Computed values

PbAcO₂Br [I4mm, no. 107]
functional: r²SCAN+rVV10
number of electrons in occupied 6s states per Pb atom: 1.7
occupied Pb 6s band center relative to the valence band maximum: -5.30 eV
number of electrons in occupied 6p states per Pb atom: 1.1
occupied Pb 6p band center relative to the valence band maximum: -2.30 eV
number of electrons in occupied 6d states per Ac atom: 1.2
occupied Ac 6d band center relative to the valence band maximum: -2.37 eV

Cs₂Mg₃S₄ [Ibam, no. 72]
functional: r²SCAN+rVV10
formation energy relative to the convex hull: 0.0 meV/atom
cohesive energy of the solid: 3.79 eV/atom
density: 3.13 g/cm3

CaTi4Rh5 [P4/mmm]
functional: DFT-r2SCAN
shear modulus G: 47.2 GPa
Young's modulus of elasticity: 128 GPa
Poisson's ratio: 0.35
density: 7.81 g/cm3
K: 144 GPa
A_U: 0.21

Ba₃U₂PuO₉ [C2/m, no. 12]
functional: r²SCAN+U
average Bader volume per Ba atom: 25.1 Å^3
average Bader volume per U atom: 16.0 Å^3
average Bader volume per Pu atom: 17.6 Å^3
average Bader volume per O atom: 15.3 Å^3

TaMoTe₄ [Pmn2₁, no. 31]
functional: r²SCAN+rVV10
wavelength at the reflectance minimum: 570 nm
reflectivity at the bottom of the spectral dip: 36 %

Ba₆NiPtAu₂ [R3, no. 146]
functional: DFT-r2SCAN
product of resistivity and electron mean free path along the least favourable axis: 63.5 ×10⁻¹⁶ Ω m²

Y₄RhAu₃ [P4/mmm, no. 123]
functional: DFT-r2SCAN
product of resistivity and electron mean free path along the least favourable axis: 14.4 ×10⁻¹⁶ Ω m²

CaLa₂MnO₆ [R3̄, no. 148]
functional: r²SCAN+U
magnetic moment: 0.00 μ_B/atom